formula & symmetry & system & method & principal component of A(¹⁴N) with the smallest absolute value [MHz] & ¹⁴N HFC principal value A_ii (second largest in magnitude) [MHz] & ¹⁴N hyperfine A-tensor eigenvalue with the largest absolute value [MHz] & core contribution to A_iso(¹⁴N) [MHz] \\
\hline
wurtzite GaN & P63mc & F on N's site next to Fe on Ga's site, charge +1, spin 2, about Cs symmetry, nucleus: N with 3 Ga at 1.91 to 1.94 Å and 1 Fe at 1.95 Å, 1.95 Å from the atom with the most spin & HSE06 & 1.36 & 1.90 & 3.17 & -0.87 \\
wurtzite AlN & P63mc & Li on Al's site next to Zn on Al's site, charge -1, spin 1, about Cs symmetry, nucleus: N with 3 Al at 1.85 to 1.86 Å and 1 Zn at 2.04 Å, 5.19 Å from the atom with the most spin & HSE06 & 1.44 & 1.48 & 8.13 & -2.14 \\